| crystal | symmetry | system | theory | remark | surface energy [J/m2] | measured |
|---|---|---|---|---|---|---|
| AlN(10-10) surface | - | 8.1 Å thick layer | PBEsol+D3(BJ) | doubtful: it includes the strain energy of another functional's geometry | 2.86 | - |
| TaAs2(100) surface | C2/m, No. 12 | 8.1 Å thick layer | r²SCAN | - | 1.56 | - |
| TiNbN2(001) surface | I41/amd, No. 141 | 8.7 Å thick layer | PET-OMAD-S (machine-learned potential) | - | 1.09 | - |
| PbCdS2(100) surface | Pmn21, No. 31 | 7.7 Å thick layer | DFT-LDA | doubtful: it includes the strain energy of another functional's geometry | 0.44 | - |
| CdZnTe2 | P3m1 | (11-20) surface, 4.5 Å film | PBE+D3 | doubtful: it includes the strain energy of another functional's geometry | 0.36 | - |
| Ag(001) surface | - | 10.1 Å thick layer | GGA-PBEsol | - | 1.10 | Ag (Fm-3m): mean surface energy 1.14 J/m² |
| NbSiC2 | R3m | (11-20) surface, 4.8 Å film | SevenNet-l3i5 (machine-learned potential) | - | 1.76 | - |
| SrSnS2(010) surface | P21/c, No. 14 | 5.8 Å thick layer | GGA-PBEsol | - | 0.28 | - |
| beta-FeB(001) surface | - | 7.9 Å thick layer | GGA-PBEsol | - | 3.29 | - |
| ordered Mg0.5Zn0.5O(10-10) surface | R-3m, No. 166 | 5.3 Å thick layer | MACE-MPA-0 (machine-learned potential) | - | 1.40 | - |
| rock-salt ThN | Fm-3m | (001) surface, 10.2 Å film | GGA-PBEsol | - | 1.34 | - |
| CoNiSi(100) surface | Pmn21, No. 31 | 7.4 Å thick layer | GGA-PBE | - | 2.25 | - |
| NaAlGe(100) surface | P4/nmm, No. 129 | 12.4 Å thick layer | PET-OMAD-S (machine-learned potential) | - | 0.64 | - |
| CsCl-type CsI(110) surface | Pm-3m, No. 221 | 19.1 Å thick layer | rSCAN | doubtful: it includes the strain energy of another functional's geometry | 0.13 | - |
| InAlN2 | P3m1 | (11-20) surface, 5.0 Å film | GGA-PBEsol | - | 1.67 | - |
| ordered Ga0.25Al0.75N(010) surface | Cm, No. 8 | 7.8 Å thick layer | GGA-PBE | doubtful: it includes the strain energy of another functional's geometry | 2.13 | - |